m-zirconium(IV) oxide, chlorine replacing oxygen paired with fluorine in an interstitial position, charge -1, spin 1/2, on the O site with 3 Zr at a mean 2.09 Å, about C1 symmetry, nucleus: Zr with 7 O at 2.04 to 2.35 Å and 1 Cl at 3.26 Å, 4.01 Å from the atom with the most spin / PBEsol on HSE06 geometries / Voronoi spin population of the atom 0.038 electrons
W(110)–O(2×1), 0.5 ML, 3-fold hollow, etch step *W + *OH + HBr(g) → *W-Br + H2O(g) (HBr turning OH into H2O; once the site has reacted with 1 HBr), simulation cell with a 1.13 nm² cross-section parallel to the surface / r²SCAN+rVV10 (remark: other bonds change too; the saddle covers only a later part of the step; the saddle covers only part of the step) / zero-point vibrational energy correction to the barrier from the adsorbed state -0.03 eV / ΔZPE‡ (separated reactants → TS) 0.00 eV
indium gallium oxide (amorphous, 1 In per 2 Ga), O atom (bonded to 2 In and 1 Ga; 3.44 Å from the defect) at an O vacancy holding one H (charge -1; as H on metal; the missing O was bonded to 2 Ga; nearest metals Ga at 1.4 Å, Ga at 1.7 Å, Ga at 2.6 Å, In at 2.9 Å and In at 3.5 Å) / HSE06 on r²SCAN geometries (remark: such values missed their lab check; a learned potential made the glass; metals trap two of the electrons, and in HSE06 such forms are almost never as stable as charge +1) / NQCC C_Q for ¹⁷O 3.81 MHz
Ir(CH<sub>3</sub>C(O)CHC(CH<sub>2</sub>)O)(C<sub>2</sub>H<sub>4</sub>)<sub>2</sub>(a) → Ir(C<sub>2</sub>H<sub>4</sub>)<sub>2</sub>(a) + CH<sub>3</sub>C(O)CHC(CH<sub>2</sub>)O(a) on iridium (100) / rev-vdW-DF2 (remark: this method puts whole depositions too far uphill; a bond is so stretched that an adsorbate may be little more than its pieces) / reaction energy with each species adsorbed separately -0.87 eV
anatase titanium(IV) oxide, aluminum replacing titanium paired with nitrogen replacing oxygen, charge +1, C1 but nearly Cs symmetry, local vibrational mode: the only one, mainly a stretch of O-N / DFT (r2SCAN) (remark: its lab check passed, but had no case like this) / isotopic shift in harmonic frequency on replacing the defect's ¹⁴N with ¹⁵N -19.4 1/cm / ¹⁶O → ¹⁸O isotope shift of the harmonic frequency for an O atom 1.34 Å from the defect N atom -30.9 1/cm
crystalline InAlP<sub>2</sub> (P-4m2) with 3.4×10²⁰ cm⁻³ of Cd impurities at 3.12% In-site occupancy, ordered alloy, periodically repeated neutral dopants, lattice constants fixed at the undoped r2SCAN values, no SOC / TASK on r²SCAN geometries (remark: the same calculation in HSE06 missed its lab check) / hole optical mass in the jellium-doped pure host at equal carrier density 0.581 m_0 / unscreened Drude plasma frequency of the pure host with equivalent jellium-compensated hole doping 0.898 eV
the reaction MoH2Cp2* → MoH2(Cp)* + (Cp)* on Mo(321) precovered with 6.6 CO per nm², 1.67 nm² cell / rev-vdW-DF2 (remark: this method missed its lab check on clean surfaces' barriers; an adsorbate's ring lies on the surface, and has nearly left its metal; the barrier may be too high, as the path starts above the reactants' lowest state) / E<sub>TS</sub> − E<sub>IS</sub>, with the adsorbed reactant as initial state 0.48 eV
monoclinic gallium sesquioxide, indium replacing gallium paired with an oxygen vacancy defect, charge +1, spin 1/2, on the Ga site with 4 O at a mean 1.84 Å and the O site with 3 Ga at a mean 1.91 Å, about Cs symmetry, nucleus: O with 4 Ga at 1.92 to 2.08 Å, 3.99 Å from the atom with the most spin / DD-PBE0 on HSE06 geometries (remark: this charge is never the stable one) / isotropic ¹⁷O HFCC -21.8 MHz / anisotropic ¹⁷O hyperfine coupling constant b (A∥ = a + 2b) -3.25 MHz / Voronoi spin population of the atom 0.023 electrons
Ni3Sn4 in C2/m, (100) top surface, current in that plane and perpendicular to [010], single crystal with fully diffuse surfaces / r²SCAN + a Boltzmann size-effect model (remark: not checked against measurements; its bulk resistivity comes from a calculation that missed its lab check) / electrical resistivity as a 5 nm thin film at 295 K 23.7 μΩ-cm / electrical resistivity as a 10 nm thin film at 295 K 19.0 μΩ-cm / electrical resistivity as a 20 nm thin film at 295 K 16.5 μΩ-cm
reaction Ti(N(CH3)2)2Cl2* → Ti(N(CH3)2)2Cl* + Cl* on Si-terminated C54-TiSi2(111) precovered with 7.3 CH3 per nm², 1.36 nm² of surface per periodic cell / rev-vdW-DF2 (remark: this method missed its lab check on clean surfaces' barriers; the layer has a lower arrangement that the search missed; the surface itself rearranges; counts from the reactant's rearranged layer; the top may be too high, as its layer is in a higher form than the reactant's; may include a further rebuilding of the surface) / transition-state energy relative to the gas-phase reactant 1.14 eV
hydroxylated (111) surface of bixbyite-type In<sub>2</sub>O<sub>3</sub> with a bridging OH coverage of 3.4 nm⁻², C atom (in C4H13N2OSn; bonded to 3 H and N; one of 4 alike) of the adsorbed product of the step O-Sn(NMe2)3* + H2O → O-Sn(NMe2)2(OH)* + HNMe2 (earlier: Sn(NMe2)4 binds at O-H and loses NMe2 as HNMe2), coverage 0.56 × 10¹⁴ cm⁻² / PBEsol ΔSCF on r²SCAN+rVV10 geometries (remark: its lab check passed, but had no case like this; the product may have lower forms) / E<sub>B</sub>(C 1s) (adsorbate-free surface E<sub>vac</sub> = 0, calibrated to one experimental line) 289.72 eV
α-cristobalite SiO2(101) with 4.9 single silanols per nm², band of the antisymmetric C-H stretch of CH3 bonded to O (4 modes per cell) at the reacting site after the step O-Hf(OMe)3* + H2S → O-Hf(OMe)2(SH)* + MeOH (earlier: Hf(OMe)4 monomer binds at O-H and loses OMe as MeOH), 1.6 nm² cell / rev-vdW-DF2 (remark: such values missed their lab check in r2SCAN+rVV10; the product may have lower forms) / intensity-weighted average harmonic wavenumber 2980 1/cm
4H-SiC(000-1)–H (one H per topmost C) after I substitution at 12.2 sites per nm², removal of one surface atom as SiI3(g), simulation cell with a 0.98 nm² cross-section parallel to the surface / r²SCAN+rVV10 (remark: not checked against measurements; a rebuilt layer, which a real surface needn't reach; an upper bound; on the hexagonally stacked one of this polytype's two terraces) / E<sub>removal</sub> (easiest site found, any ligands from the surface) 4.38 eV
missing oxygen atom near the interface of o-HfO<sub>2</sub>(100) on a-SiO<sub>2</sub>, 4.5 Å into the orthorhombic HfO2 from interface 1, at a site bonded to 3 Hf, Fermi level at the VBM of orthorhombic HfO2, against O2 molecules / hybrid DFT (HSE06) (remark: one site in one model; a nearby site is lower; a lower state of another sort isn't counted; not checked against measurements) / E<sub>form</sub>(q = +2) -1.57 eV
benzotriazole adsorbed on bare monoclinic HfO2(-111), coverage 0.76 per nm², reacted: split into C6H4N3 (on Hf) and H (on O), 1 N-H bond opened / r²SCAN+rVV10 (remark: other products may be lower) / ΔE<sub>ads</sub>, reactive, from the gas phase (exothermic < 0) -2.60 eV
cubic diamond (carbon), copper in an interstitial position, 1 × 10²⁰ cm⁻³ defects in the -2 charge state, 1 unpaired electron each, excluding scattering by free carriers / r²SCAN + T-matrix and Boltzmann transport (remark: this method missed its lab check on dopants that give free carriers; leaves out scattering by the defect's spin or reorientation) / relative decrease in lattice thermal conductivity κ<sub>L</sub> at 300 K 86 % / excess thermal resistivity at 300 K 2.6 m K/kW